Computed values

* slab model of the cubic ZrO2 (100) surface (Fm-3m, free-standing, 2 cation layers), uncovered surfaces, symmetry kept fixed: one-shot HSE06 on r2SCAN+rVV10 orbitals and geometries (remark: not checked against measurements; keeps its phase only while its symmetry is held; the k-mesh can miss a band edge) ionization energy averaged over both surfaces 8.03 eV, electron affinity averaged over both surfaces 5.55 eV, computed bandgap (counting any surface states) 2.48 eV
* a free-standing (001) film of 7 cation layers cut from tetragonal (P42/nmc) Hf0.5Zr0.5O2, indexed on a 3.6 × 3.6 × 5.2 Å cell, Hf and Zr in alternate planes, bare: HSE06 on r2SCAN+rVV10 geometries (remark: not checked against measurements; the k-mesh can miss a band edge) ionization energy averaged over both surfaces 8.34 eV, electron affinity averaged over both surfaces 3.16 eV, computed bandgap (counting any surface states) 5.18 eV
* unsupported (001) nanosheet comprising 6 cationic layers of m-HfO2 (P21/c), under +1.5% biaxial strain, clean surfaces: r2SCAN+rVV10 (remark: not checked against measurements; the k-mesh can miss a band edge) ionization energy averaged over both surfaces 7.26 eV, electron affinity averaged over both surfaces 3.10 eV, computed bandgap (counting any surface states) 4.16 eV